DFT results

Crystal & Symmetry & Theory & Calculated Eg^dir [eV] & 50th-percentile optical transition energy [eV] \\
\hline
PbScIO6 & P312 & hybrid DFT (HSE06) & 3.326 & 9.159 \\